Within r2SCAN-D4//ωB97X-D3(BJ), the ligand-exchange reaction SiH(CH₃)₂(N(CH₃)₂) + BH₃ → SiH₂(CH₃)(N(CH₃)₂) + BH₂CH₃ in the gas phase (remark: not checked against measurements) is found to have an activation enthalpy at 298 K (from separated reactants, singlet path) of 23.0 kJ/mol.
the vapor-phase ligand metathesis of ScBr₃ with SiH₂I₂ giving ScBr₂I and SiH₂BrI was studied in CCSD(T)//ωB97X-D3(BJ) (remark: not checked against measurements; its basis overbinds saddles with such heavy atoms, so the barrier is probably too low), where its activation enthalpy at 298 K (from separated reactants, singlet path) equals 7.6 kJ/mol.
Within PBE0-D3(BJ)//ωB97X-D3(BJ), the gas-phase protolysis RhF6 + HN(CH3)2 → Rh(N(CH3)2)F5 + HF (remark: the same calculation in ωB97M-V missed its lab check on activation energies) is found to have an activation enthalpy at 298 K (from separated reactants, quartet path) of -106.9 kJ/mol.
the protolytic ligand substitution of Al(CH₃)₂Cl(g) with CH₃C(O)OH(g) that produces Al(CH₃C(O)O)(CH₃)₂(g) and releases HCl(g) was studied in PW6B95-D3(BJ)//ωB97X-D3(BJ) (remark: the same calculation in ωB97M-V missed its lab check on activation energies), where its activation enthalpy at 298 K (from separated reactants, singlet path) equals -21.6 kJ/mol.
the gas-phase silylation SiBr4 + SiH2Cl2 → SiHCl2SiBr3 + HBr was studied in PW6B95-D3(BJ)//ωB97X-D3(BJ) (remark: not checked against measurements), where its activation enthalpy at 298 K (from separated reactants, singlet path) equals 244.2 kJ/mol.
the gas-phase protolysis TaBr3F2 + HF → TaBr2F3 + HBr was studied in PBE0-D3(BJ)//ωB97X-D3(BJ) (remark: the same calculation in ωB97M-V missed its lab check on activation energies), where its activation enthalpy at 298 K (from separated reactants, singlet path) equals -7.7 kJ/mol.
the gas-phase insertion Si(CH3)4 + GeH2 → CH3GeH2Si(CH3)2CH3 was studied in CCSD(T)//ωB97X-D3(BJ) (remark: the same calculation in ωB97M-V missed its lab check on activation energies; its basis overbinds saddles with such heavy atoms, so the barrier is probably too low), where its activation enthalpy at 298 K (from separated reactants, singlet path) equals 62.0 kJ/mol.
Within ωB97M-V//ωB97X-D3(BJ), the gas-phase conversion of Ta(NH₂)₃Cl₂ to Ta(NH₂)₄Cl via protonolysis by NH₃ with release of HCl (remark: this method missed its lab check on activation energies; the saddle lies below the separated products) is found to have an activation enthalpy at 298 K (from separated reactants, singlet path) of 41.9 kJ/mol.
the gas-phase exchange reaction V(N(CH₃)₂)4 + SiH₂Cl₂ → V(N(CH₃)₂)3Cl + SiH₂ClN(CH₃)₂ was studied in r2SCAN-D4//ωB97X-D3(BJ) (remark: not checked against measurements; part of the path wasn't followed, so the barrier may be higher), where its activation enthalpy at 298 K (from separated reactants, doublet path) equals 25.3 kJ/mol.
the gas-phase protolysis MoH2Cp2 + HBr → MoHCp2Br + H2 was studied in r2SCAN-D4//ωB97X-D3(BJ) (remark: the same calculation in ωB97M-V missed its lab check on activation energies), where its activation enthalpy at 298 K (from separated reactants, singlet path) equals 74.8 kJ/mol.
the gas-phase conversion of WCl₆ to W(CH₃S)Cl₅ via protonolysis by CH₃SH with release of HCl was studied in CCSD(T)//ωB97X-D3(BJ) (ωB97X-V for some structures) (remark: the same calculation in ωB97M-V missed its lab check on activation energies; its basis overbinds saddles with such heavy atoms, so the barrier is probably too low), where its activation enthalpy at 298 K (from separated reactants, singlet path) equals 80.6 kJ/mol.
Within CCSD(T)//ωB97X-D3(BJ) (ωB97X-V for some structures), the vapor-phase ligand metathesis of WH₂(O)F₂ with SiH₄ giving WH₃(O)F and SiH₃F (remark: not checked against measurements; its basis overbinds saddles with such heavy atoms, so the barrier is probably too low) is found to have an activation enthalpy at 298 K (from separated reactants, singlet path) of 34.8 kJ/mol.
Within CCSD(T)//ωB97X-D3(BJ), the gas-phase conversion of Mo(NH₂)₂F₄ to Mo(NH₂)₃F₃ via protonolysis by NH₃ with release of HF (remark: the same calculation in ωB97M-V missed its lab check on activation energies; its basis overbinds saddles with such heavy atoms, so the barrier is probably too low) is found to have an activation enthalpy at 298 K (from separated reactants, singlet path) of 47.7 kJ/mol.
Within r2SCAN-D4//ωB97X-D3(BJ) (ωB97X-V for some structures), the gas-phase reaction Ru(cymene) + C6H5OH → RuH(OC6H5)(cymene) (second reactant: a molecular model of a phenolic hydroxyl; surface modeled: an oxidised carbon mask, or a resist; cymene: p-cymene) (remark: not checked against measurements; another of the model's groups binds in the highest saddle, which may lie too low) is found to have an activation enthalpy at 298 K (from separated reactants, singlet path) of -100.4 kJ/mol.
the gas-phase conversion of SiBr₃OCH₃ to SiBr₂(OCH₃)₂ via protonolysis by CH₃OH with release of HBr was studied in PW6B95-D3(BJ)//ωB97X-D3(BJ) (remark: the same calculation in ωB97M-V missed its lab check on activation energies), where its activation enthalpy at 298 K (from separated reactants, singlet path) equals 49.0 kJ/mol.
Within PW6B95-D3(BJ)//ωB97X-D3(BJ), the gas-phase reaction of copper N,N'-dimethylacetamidinate, Cu(Me-amd), with OH to form Cu(CH₃NC(CH₂)NCH₃) and H₂O (Me-amd: N,N'-dimethylacetamidinate) (remark: the same calculation in ωB97M-V missed its lab check on activation energies) is found to have an activation enthalpy at 298 K (from separated reactants, doublet path) of -72.1 kJ/mol.
Within ωB97M-V//ωB97X-D3(BJ), the bimolecular oxidative-addition reaction between RhCl₃(g) and H₂O(g) producing RhH(OH)Cl₃(g) (remark: this method missed its lab check on activation energies; a ground state's spin is unsure) is found to have an activation enthalpy at 298 K (from separated reactants, triplet path) of 150.5 kJ/mol.
Within PBE0-D3(BJ)//ωB97X-D3(BJ), the gas-phase protolysis NbCp(CO)4 + N2H4 → Nb(NH2NH)(CO)4 + CpH (remark: the same calculation in ωB97M-V missed its lab check on activation energies; the saddle lies below the separated products) is found to have an activation enthalpy at 298 K (from separated reactants, singlet path) of 114.7 kJ/mol.
Within PW6B95-D3(BJ)//ωB97X-D3(BJ), the gas-phase protolysis MnCp2 + PH3 → Mn(PH2)Cp + CpH (remark: the same calculation in ωB97M-V missed its lab check on activation energies; a ground state's spin is unsure) is found to have an activation enthalpy at 298 K (from separated reactants, sextet path) of 94.6 kJ/mol.
InCp + CH₃OH → In(CH₃O) + CpH (gas phase) was studied in r2SCAN-D4//ωB97X-D3(BJ) (remark: the same calculation in ωB97M-V missed its lab check on activation energies; the saddle lies below the separated products), where its activation enthalpy at 298 K (from separated reactants, singlet path) equals 37.5 kJ/mol.
Within r2SCAN-D4//ωB97X-D3(BJ), the gas-phase conversion of SiF₄ to SiF₃OC(CH₃)(O) via protonolysis by CH₃C(O)OH with release of HF (remark: the same calculation in ωB97M-V missed its lab check on activation energies; the saddle lies below the separated products; part of the path wasn't followed, so the barrier may be higher) is found to have an activation enthalpy at 298 K (from separated reactants, singlet path) of 26.8 kJ/mol.
the gas-phase conversion of GeH₄ to GeH₃OC(CH₃)(O) via protonolysis by CH₃C(O)OH with release of H₂ was studied in PW6B95-D3(BJ)//ωB97X-D3(BJ) (remark: the same calculation in ωB97M-V missed its lab check on activation energies), where its activation enthalpy at 298 K (from separated reactants, singlet path) equals 145.3 kJ/mol.
Within ωB97M-V//ωB97X-D3(BJ), the gas-phase conversion of Ta(CH₃O)₂Br₃ to Ta(CH₃O)₃Br₂ via protonolysis by CH₃OH with release of HBr (remark: this method missed its lab check on activation energies) is found to have an activation enthalpy at 298 K (from separated reactants, singlet path) of -8.2 kJ/mol.
the gas-phase ligand exchange Ti(N(CH3)2)3Cp + Si2H6 → TiH(N(CH3)2)2Cp + CH3N(CH3)SiH2SiH3 was studied in ωB97M-V//ωB97X-D3(BJ) (remark: not checked against measurements), where its activation enthalpy at 298 K (from separated reactants, singlet path) equals 48.5 kJ/mol.